Relaxed structures from a DFT study of Al(CH3)3I adsorbed on Al/Cu-terminated η2-CuAl(001) (axes b < c < a)

They can include metastable forms and reference structures, such as a clean host or a free molecule. Learned potentials proposed many of the starting structures, and made any amorphous part.

A slab (Al61C3Cu55H9I), relaxed in rev-vdW-DF2 with the first 80 atoms held:
129
Lattice="11.861 0 0 -5.7262 10.3872 0 0 0 30" pbc="T T F"
Al 3.222 1.439 6
Cu 5.719 1.651 6.026
Al -0.295 3.516 6
Cu 2.202 3.728 6.026
Al 8.048 5.594 6
Cu -1.315 5.806 6.026
Al 4.531 7.671 6
Cu 7.028 7.883 6.026
Al 1.013 9.749 6
Cu 3.511 9.961 6.026
Al 8.217 1.863 6.053
Al 4.699 3.94 6.053
Al 1.182 6.018 6.053
Al -2.335 8.095 6.053
Al 6.008 10.173 6.053
Cu 1.074 1.818 7.314
Cu 9.417 3.895 7.314
Cu 5.9 5.973 7.314
Cu 2.382 8.05 7.314
Cu -1.135 10.128 7.314
Cu 10.333 1.429 7.399
Cu 6.815 3.507 7.399
Cu 3.298 5.584 7.399
Cu -0.219 7.662 7.399
Cu -3.737 9.739 7.399
Al 5.745 1.694 8.638
Al 2.228 3.772 8.638
Al -1.29 5.849 8.638
Al 7.054 7.926 8.638
Al 3.536 10.004 8.638
Al 2.954 0.985 8.86
Al -0.563 3.063 8.86
Al 7.78 5.14 8.86
Al 4.263 7.217 8.86
Al 0.745 9.295 8.86
Al 0.163 0.276 9.083
Al 8.507 2.353 9.083
Al 4.989 4.431 9.083
Al 1.472 6.508 9.083
Al -2.046 8.586 9.083
Cu 7.436 0.541 10.321
Cu 3.919 2.618 10.321
Cu 0.401 4.696 10.321
Cu -3.116 6.773 10.321
Cu 5.227 8.851 10.321
Cu 4.834 0.152 10.406
Cu 1.317 2.229 10.406
Cu -2.201 4.307 10.406
Cu 6.143 6.384 10.406
Cu 2.625 8.462 10.406
Al 9.552 0.107 11.668
Cu 0.189 0.319 11.694
Al 2.686 0.531 11.72
Al 6.035 2.185 11.668
Cu 8.532 2.397 11.694
Al -0.832 2.608 11.72
Al 2.517 4.262 11.668
Cu 5.015 4.474 11.694
Al 7.512 4.686 11.72
Al -1 6.34 11.668
Cu 1.497 6.551 11.694
Al 3.995 6.763 11.72
Al -4.518 8.417 11.668
Cu -2.02 8.629 11.694
Al 0.477 8.841 11.72
Cu 7.404 0.486 12.982
Cu 3.886 2.564 12.982
Cu 0.369 4.641 12.982
Cu -3.148 6.718 12.982
Cu 5.195 8.796 12.982
Cu 4.802 0.097 13.067
Cu 1.284 2.175 13.067
Cu -2.233 4.252 13.067
Cu 6.111 6.33 13.067
Cu 2.593 8.407 13.067
Al 0.214 0.362 14.305
Al 8.557 2.44 14.305
Al 5.04 4.517 14.305
Al 1.523 6.595 14.305
Al -1.995 8.672 14.305
Al 2.278 3.84 14.537
Al -1.25 5.915 14.537
Al 7.089 8.002 14.536
Al 5.774 1.74 14.572
Al 3.556 10.047 14.575
Al 2.959 1.047 14.748
Al -0.53 3.119 14.749
Al 4.314 7.252 14.744
Al 0.761 9.319 14.696
Al 7.812 5.197 14.757
Cu 10.263 1.301 16.047
Cu 6.739 3.38 16.064
Cu 3.22 5.46 16.073
Cu -0.296 7.529 16.063
Cu -3.813 9.611 16.075
Cu 7.699 0.994 16.176
Cu 4.211 3.059 16.213
Cu 0.679 5.153 16.187
Cu -2.851 7.233 16.189
Cu 5.465 9.32 16.198
Al 0.593 1.003 17.129
Al 8.965 3.107 17.06
Al 5.422 5.181 17.107
Al 1.924 7.286 17.113
Al -1.588 9.347 17.113
Cu 4.354 7.412 17.244
Cu 0.855 9.471 17.166
Cu 3.064 1.153 17.251
Cu -0.448 3.236 17.251
Al 2.023 3.394 17.314
Cu 7.879 5.317 17.265
Al -1.501 5.486 17.317
Al 6.823 7.573 17.317
Al 5.561 1.363 17.51
Al 3.333 9.735 17.535
H 6.849 2.31 18.953
H 6.142 0.679 19.59
C 6.214 1.772 19.675
H 5.298 2.291 19.977
I 9.535 0.064 20.134
H 8.949 3.854 20.282
Al 7.593 1.846 21.218
C 8.557 3.559 21.27
H 7.891 4.372 21.606
H 9.411 3.53 21.965
H 0.868 10.258 22.559
C 7.002 0.862 22.809
H 6.212 1.419 23.34
H 7.825 0.709 23.525

A slab (Al61C3Cu55H9I), relaxed in rev-vdW-DF2 with the first 80 atoms held:
129
Lattice="11.861 0 0 -5.7262 10.3872 0 0 0 30" pbc="T T F"
Al 3.222 1.439 6
Cu 5.719 1.651 6.026
Al -0.295 3.516 6
Cu 2.202 3.728 6.026
Al 8.048 5.594 6
Cu -1.315 5.806 6.026
Al 4.531 7.671 6
Cu 7.028 7.883 6.026
Al 1.013 9.749 6
Cu 3.511 9.961 6.026
Al 8.217 1.863 6.053
Al 4.699 3.94 6.053
Al 1.182 6.018 6.053
Al -2.335 8.095 6.053
Al 6.008 10.173 6.053
Cu 1.074 1.818 7.314
Cu 9.417 3.895 7.314
Cu 5.9 5.973 7.314
Cu 2.382 8.05 7.314
Cu -1.135 10.128 7.314
Cu 10.333 1.429 7.399
Cu 6.815 3.507 7.399
Cu 3.298 5.584 7.399
Cu -0.219 7.662 7.399
Cu -3.737 9.739 7.399
Al 5.745 1.694 8.638
Al 2.228 3.772 8.638
Al -1.29 5.849 8.638
Al 7.054 7.926 8.638
Al 3.536 10.004 8.638
Al 2.954 0.985 8.86
Al -0.563 3.063 8.86
Al 7.78 5.14 8.86
Al 4.263 7.217 8.86
Al 0.745 9.295 8.86
Al 0.163 0.276 9.083
Al 8.507 2.353 9.083
Al 4.989 4.431 9.083
Al 1.472 6.508 9.083
Al -2.046 8.586 9.083
Cu 7.436 0.541 10.321
Cu 3.919 2.618 10.321
Cu 0.401 4.696 10.321
Cu -3.116 6.773 10.321
Cu 5.227 8.851 10.321
Cu 4.834 0.152 10.406
Cu 1.317 2.229 10.406
Cu -2.201 4.307 10.406
Cu 6.143 6.384 10.406
Cu 2.625 8.462 10.406
Al 9.552 0.107 11.668
Cu 0.189 0.319 11.694
Al 2.686 0.531 11.72
Al 6.035 2.185 11.668
Cu 8.532 2.397 11.694
Al -0.832 2.608 11.72
Al 2.517 4.262 11.668
Cu 5.015 4.474 11.694
Al 7.512 4.686 11.72
Al -1 6.34 11.668
Cu 1.497 6.551 11.694
Al 3.995 6.763 11.72
Al -4.518 8.417 11.668
Cu -2.02 8.629 11.694
Al 0.477 8.841 11.72
Cu 7.404 0.486 12.982
Cu 3.886 2.564 12.982
Cu 0.369 4.641 12.982
Cu -3.148 6.718 12.982
Cu 5.195 8.796 12.982
Cu 4.802 0.097 13.067
Cu 1.284 2.175 13.067
Cu -2.233 4.252 13.067
Cu 6.111 6.33 13.067
Cu 2.593 8.407 13.067
Al 0.214 0.362 14.305
Al 8.557 2.44 14.305
Al 5.04 4.517 14.305
Al 1.523 6.595 14.305
Al -1.995 8.672 14.305
Al 5.786 1.762 14.526
Al 2.264 3.837 14.528
Al -1.256 5.923 14.536
Al 3.577 10.067 14.532
Al 7.084 7.967 14.589
Al 7.83 5.164 14.733
Al 4.257 7.267 14.724
Al 0.769 9.342 14.732
Al 2.984 1.035 14.756
Al -0.531 3.116 14.755
Cu 10.255 1.297 16.059
Cu 6.729 3.369 16.067
Cu 3.215 5.439 16.062
Cu -0.318 7.548 16.061
Cu -3.781 9.592 16.089
Cu 7.705 0.986 16.17
Cu 4.181 3.059 16.181
Cu 0.651 5.143 16.178
Cu -2.878 7.231 16.196
Cu 5.511 9.275 16.171
Al 0.597 1.006 17.083
Al 8.933 3.082 17.11
Al 5.432 5.185 17.12
Al 1.886 7.223 17.104
Cu 7.873 5.301 17.22
Cu 4.34 7.376 17.204
Cu 0.861 9.45 17.218
Cu 3.052 1.128 17.267
Al 5.499 1.265 17.268
Cu -0.473 3.231 17.261
Al 2.004 3.388 17.305
Al -1.525 5.495 17.327
Al 3.334 9.621 17.305
Al -1.635 9.222 17.379
Al 6.832 7.593 17.554
H -4.229 9.115 19.189
C 7.105 8.207 19.519
H 7.692 7.349 19.868
H 6.112 8.344 19.959
I -1.264 8.548 20.142
H 2.06 1.081 20.328
C 1.757 0.613 21.28
Al -3.679 9.062 21.269
H 0.694 0.86 21.445
H 2.333 1.101 22.082
H -3.685 6.807 22.536
C -3.916 7.853 22.79
H 6.906 7.884 23.158
H -3.265 8.139 23.631

A slab (Al61C3Cu55H9I), relaxed in rev-vdW-DF2 with the first 80 atoms held:
129
Lattice="11.861 0 0 -5.7262 10.3872 0 0 0 30" pbc="T T F"
Al 3.222 1.439 6
Cu 5.719 1.651 6.026
Al -0.295 3.516 6
Cu 2.202 3.728 6.026
Al 8.048 5.594 6
Cu -1.315 5.806 6.026
Al 4.531 7.671 6
Cu 7.028 7.883 6.026
Al 1.013 9.749 6
Cu 3.511 9.961 6.026
Al 8.217 1.863 6.053
Al 4.699 3.94 6.053
Al 1.182 6.018 6.053
Al -2.335 8.095 6.053
Al 6.008 10.173 6.053
Cu 1.074 1.818 7.314
Cu 9.417 3.895 7.314
Cu 5.9 5.973 7.314
Cu 2.382 8.05 7.314
Cu -1.135 10.128 7.314
Cu 10.333 1.429 7.399
Cu 6.815 3.507 7.399
Cu 3.298 5.584 7.399
Cu -0.219 7.662 7.399
Cu -3.737 9.739 7.399
Al 5.745 1.694 8.638
Al 2.228 3.772 8.638
Al -1.29 5.849 8.638
Al 7.054 7.926 8.638
Al 3.536 10.004 8.638
Al 2.954 0.985 8.86
Al -0.563 3.063 8.86
Al 7.78 5.14 8.86
Al 4.263 7.217 8.86
Al 0.745 9.295 8.86
Al 0.163 0.276 9.083
Al 8.507 2.353 9.083
Al 4.989 4.431 9.083
Al 1.472 6.508 9.083
Al -2.046 8.586 9.083
Cu 7.436 0.541 10.321
Cu 3.919 2.618 10.321
Cu 0.401 4.696 10.321
Cu -3.116 6.773 10.321
Cu 5.227 8.851 10.321
Cu 4.834 0.152 10.406
Cu 1.317 2.229 10.406
Cu -2.201 4.307 10.406
Cu 6.143 6.384 10.406
Cu 2.625 8.462 10.406
Al 9.552 0.107 11.668
Cu 0.189 0.319 11.694
Al 2.686 0.531 11.72
Al 6.035 2.185 11.668
Cu 8.532 2.397 11.694
Al -0.832 2.608 11.72
Al 2.517 4.262 11.668
Cu 5.015 4.474 11.694
Al 7.512 4.686 11.72
Al -1 6.34 11.668
Cu 1.497 6.551 11.694
Al 3.995 6.763 11.72
Al -4.518 8.417 11.668
Cu -2.02 8.629 11.694
Al 0.477 8.841 11.72
Cu 7.404 0.486 12.982
Cu 3.886 2.564 12.982
Cu 0.369 4.641 12.982
Cu -3.148 6.718 12.982
Cu 5.195 8.796 12.982
Cu 4.802 0.097 13.067
Cu 1.284 2.175 13.067
Cu -2.233 4.252 13.067
Cu 6.111 6.33 13.067
Cu 2.593 8.407 13.067
Al 0.214 0.362 14.305
Al 8.557 2.44 14.305
Al 5.04 4.517 14.305
Al 1.523 6.595 14.305
Al -1.995 8.672 14.305
Al -1.244 5.917 14.538
Al 7.095 7.995 14.537
Al 3.572 10.078 14.537
Al 5.769 1.744 14.563
Al 2.25 3.803 14.592
Al 2.981 1.006 14.703
Al -0.568 3.122 14.736
Al 0.793 9.333 14.745
Al 7.811 5.197 14.75
Al 4.297 7.274 14.76
Cu 10.259 1.298 16.073
Cu 6.742 3.38 16.05
Cu 3.221 5.457 16.062
Cu -0.301 7.541 16.07
Cu -3.816 9.61 16.066
Cu 7.677 1.007 16.196
Cu 4.18 3.072 16.173
Cu 0.686 5.141 16.193
Cu -2.843 7.229 16.186
Cu 5.495 9.314 16.194
Al 0.637 1.067 17.104
Al 8.942 3.088 17.11
Al 5.429 5.171 17.088
Al 1.902 7.255 17.101
Al -1.602 9.357 17.116
Cu 3.067 1.167 17.174
Cu -0.456 3.24 17.228
Cu 0.836 9.485 17.248
Cu 7.889 5.313 17.253
Al -1.492 5.478 17.32
Cu 4.36 7.393 17.268
Al 6.837 7.558 17.314
Al 3.307 9.647 17.315
Al 5.54 1.405 17.491
Al 2.059 3.509 17.569
H 3.59 3.362 19.349
C 2.584 3.789 19.541
H 2.612 4.823 19.9
H 1.855 3.145 20.053
I 6.149 2.267 20.163
H 2.784 0.531 20.465
Al 3.728 2.768 21.291
C 2.844 1.03 21.448
H 1.817 1.121 21.838
H 3.397 0.358 22.123
H 4.486 5.053 22.199
C 3.987 4.17 22.625
H 3.023 4.499 23.045
H 4.607 3.812 23.462

A slab (Al61C3Cu55H9I), relaxed in rev-vdW-DF2 with the first 80 atoms held:
129
Lattice="11.861 0 0 -5.7262 10.3872 0 0 0 30" pbc="T T F"
Al 3.222 1.439 6
Cu 5.719 1.651 6.026
Al -0.295 3.516 6
Cu 2.202 3.728 6.026
Al 8.048 5.594 6
Cu -1.315 5.806 6.026
Al 4.531 7.671 6
Cu 7.028 7.883 6.026
Al 1.013 9.749 6
Cu 3.511 9.961 6.026
Al 8.217 1.863 6.053
Al 4.699 3.94 6.053
Al 1.182 6.018 6.053
Al -2.335 8.095 6.053
Al 6.008 10.173 6.053
Cu 1.074 1.818 7.314
Cu 9.417 3.895 7.314
Cu 5.9 5.973 7.314
Cu 2.382 8.05 7.314
Cu -1.135 10.128 7.314
Cu 10.333 1.429 7.399
Cu 6.815 3.507 7.399
Cu 3.298 5.584 7.399
Cu -0.219 7.662 7.399
Cu -3.737 9.739 7.399
Al 5.745 1.694 8.638
Al 2.228 3.772 8.638
Al -1.29 5.849 8.638
Al 7.054 7.926 8.638
Al 3.536 10.004 8.638
Al 2.954 0.985 8.86
Al -0.563 3.063 8.86
Al 7.78 5.14 8.86
Al 4.263 7.217 8.86
Al 0.745 9.295 8.86
Al 0.163 0.276 9.083
Al 8.507 2.353 9.083
Al 4.989 4.431 9.083
Al 1.472 6.508 9.083
Al -2.046 8.586 9.083
Cu 7.436 0.541 10.321
Cu 3.919 2.618 10.321
Cu 0.401 4.696 10.321
Cu -3.116 6.773 10.321
Cu 5.227 8.851 10.321
Cu 4.834 0.152 10.406
Cu 1.317 2.229 10.406
Cu -2.201 4.307 10.406
Cu 6.143 6.384 10.406
Cu 2.625 8.462 10.406
Al 9.552 0.107 11.668
Cu 0.189 0.319 11.694
Al 2.686 0.531 11.72
Al 6.035 2.185 11.668
Cu 8.532 2.397 11.694
Al -0.832 2.608 11.72
Al 2.517 4.262 11.668
Cu 5.015 4.474 11.694
Al 7.512 4.686 11.72
Al -1 6.34 11.668
Cu 1.497 6.551 11.694
Al 3.995 6.763 11.72
Al -4.518 8.417 11.668
Cu -2.02 8.629 11.694
Al 0.477 8.841 11.72
Cu 7.404 0.486 12.982
Cu 3.886 2.564 12.982
Cu 0.369 4.641 12.982
Cu -3.148 6.718 12.982
Cu 5.195 8.796 12.982
Cu 4.802 0.097 13.067
Cu 1.284 2.175 13.067
Cu -2.233 4.252 13.067
Cu 6.111 6.33 13.067
Cu 2.593 8.407 13.067
Al 0.214 0.362 14.305
Al 8.557 2.44 14.305
Al 5.04 4.517 14.305
Al 1.523 6.595 14.305
Al -1.995 8.672 14.305
Al 5.783 1.755 14.525
Al 2.275 3.837 14.526
Al -1.236 5.938 14.503
Al 7.091 8.001 14.528
Al 3.567 10.065 14.527
Al 0.762 9.326 14.719
Al 2.974 1.028 14.752
Al -0.542 3.113 14.75
Al 7.815 5.187 14.76
Al 4.291 7.256 14.751
Cu 10.251 1.277 16.063
Cu 6.724 3.36 16.069
Cu 0.652 5.112 16.131
Cu 3.177 5.46 16.093
Cu -2.869 7.191 16.134
Cu -0.316 7.529 16.085
Cu -3.78 9.569 16.101
Cu 7.689 0.97 16.161
Cu 4.171 3.045 16.166
Cu 5.475 9.274 16.164
Al 0.589 0.96 17.117
Al 8.917 3.042 17.127
Al 5.389 5.135 17.118
Cu 3.041 1.116 17.249
Al 5.471 1.217 17.249
Al -1.529 5.417 17.221
Cu 0.826 9.421 17.185
Cu -0.471 3.189 17.253
Al 1.998 3.373 17.299
Cu 7.859 5.284 17.269
Cu 4.324 7.356 17.251
Al 6.811 7.528 17.289
Al 3.262 9.556 17.266
Al 1.789 7.118 17.403
Al -1.703 9.159 17.516
H -1.746 7.444 19.186
C -1.687 8.496 19.502
H -0.704 8.929 19.732
I 1.478 6.498 20.148
H -2.539 8.88 20.075
H -2.029 5.038 20.391
Al -0.943 7.248 21.203
C -2.046 5.633 21.318
H -3.1 5.886 21.523
H -1.701 4.977 22.134
H 0.116 9.291 22.383
C -0.537 8.458 22.687
H -1.46 8.892 23.104
H -0.03 7.924 23.506

A slab (Al61C3Cu55H9I), relaxed in rev-vdW-DF2 with the first 80 atoms held:
129
Lattice="11.861 0 0 -5.7262 10.3872 0 0 0 30" pbc="T T F"
Al 3.222 1.439 6
Cu 5.719 1.651 6.026
Al -0.295 3.516 6
Cu 2.202 3.728 6.026
Al 8.048 5.594 6
Cu -1.315 5.806 6.026
Al 4.531 7.671 6
Cu 7.028 7.883 6.026
Al 1.013 9.749 6
Cu 3.511 9.961 6.026
Al 8.217 1.863 6.053
Al 4.699 3.94 6.053
Al 1.182 6.018 6.053
Al -2.335 8.095 6.053
Al 6.008 10.173 6.053
Cu 1.074 1.818 7.314
Cu 9.417 3.895 7.314
Cu 5.9 5.973 7.314
Cu 2.382 8.05 7.314
Cu -1.135 10.128 7.314
Cu 10.333 1.429 7.399
Cu 6.815 3.507 7.399
Cu 3.298 5.584 7.399
Cu -0.219 7.662 7.399
Cu -3.737 9.739 7.399
Al 5.745 1.694 8.638
Al 2.228 3.772 8.638
Al -1.29 5.849 8.638
Al 7.054 7.926 8.638
Al 3.536 10.004 8.638
Al 2.954 0.985 8.86
Al -0.563 3.063 8.86
Al 7.78 5.14 8.86
Al 4.263 7.217 8.86
Al 0.745 9.295 8.86
Al 0.163 0.276 9.083
Al 8.507 2.353 9.083
Al 4.989 4.431 9.083
Al 1.472 6.508 9.083
Al -2.046 8.586 9.083
Cu 7.436 0.541 10.321
Cu 3.919 2.618 10.321
Cu 0.401 4.696 10.321
Cu -3.116 6.773 10.321
Cu 5.227 8.851 10.321
Cu 4.834 0.152 10.406
Cu 1.317 2.229 10.406
Cu -2.201 4.307 10.406
Cu 6.143 6.384 10.406
Cu 2.625 8.462 10.406
Al 9.552 0.107 11.668
Cu 0.189 0.319 11.694
Al 2.686 0.531 11.72
Al 6.035 2.185 11.668
Cu 8.532 2.397 11.694
Al -0.832 2.608 11.72
Al 2.517 4.262 11.668
Cu 5.015 4.474 11.694
Al 7.512 4.686 11.72
Al -1 6.34 11.668
Cu 1.497 6.551 11.694
Al 3.995 6.763 11.72
Al -4.518 8.417 11.668
Cu -2.02 8.629 11.694
Al 0.477 8.841 11.72
Cu 7.404 0.486 12.982
Cu 3.886 2.564 12.982
Cu 0.369 4.641 12.982
Cu -3.148 6.718 12.982
Cu 5.195 8.796 12.982
Cu 4.802 0.097 13.067
Cu 1.284 2.175 13.067
Cu -2.233 4.252 13.067
Cu 6.111 6.33 13.067
Cu 2.593 8.407 13.067
Al 0.214 0.362 14.305
Al 8.557 2.44 14.305
Al 5.04 4.517 14.305
Al 1.523 6.595 14.305
Al -1.995 8.672 14.305
Al 2.278 3.84 14.537
Al -1.25 5.915 14.537
Al 7.089 8.002 14.536
Al 5.774 1.741 14.572
Al 3.556 10.047 14.575
Al 2.959 1.047 14.748
Al -0.53 3.119 14.749
Al 4.314 7.252 14.744
Al 0.761 9.319 14.696
Al 7.811 5.197 14.757
Cu 10.262 1.301 16.047
Cu 6.738 3.38 16.064
Cu 3.22 5.46 16.073
Cu -0.297 7.529 16.063
Cu -3.813 9.611 16.075
Cu 7.699 0.994 16.176
Cu 4.21 3.059 16.213
Cu 0.679 5.153 16.187
Cu -2.852 7.233 16.189
Cu 5.465 9.32 16.198
Al 0.592 1.003 17.13
Al 8.964 3.107 17.061
Al 5.422 5.181 17.107
Al 1.924 7.286 17.112
Al -1.588 9.346 17.113
Cu 4.354 7.412 17.244
Cu 0.854 9.471 17.166
Cu 3.063 1.153 17.251
Cu -0.449 3.236 17.251
Al 2.022 3.394 17.314
Cu 7.879 5.317 17.265
Al -1.501 5.486 17.317
Al 6.823 7.573 17.316
Al 5.56 1.363 17.51
Al 3.333 9.735 17.535
H 6.845 2.306 18.953
H 6.134 0.678 19.592
C 6.21 1.77 19.677
H 5.295 2.292 19.978
I 9.53 0.06 20.135
H 8.944 3.853 20.279
Al 7.591 1.844 21.218
C 8.556 3.556 21.268
H 7.892 4.37 21.609
H 9.413 3.525 21.96
H 0.864 10.259 22.565
C 7.001 0.863 22.811
H 6.212 1.423 23.342
H 7.824 0.71 23.527
